{"compound": "C segregant at the coincidence interface between Rh(111) and β-Si3N4(0001)", "system": "most stable site, one solute atom per 1.56 nm², matched at 25:3 surface cells, rotated by 30°, Si3N4 strained by 2% and 2%", "method": "DFT-r2SCAN", "remark": "an idealized interface, with no sites tried inside the Si3N4", "nearest N neighbor distance of the C solute [Å]": 1.34, "Bader charge of the C solute [e]": 0.27, "C solute Voronoi volume [Å^3]": 9.3}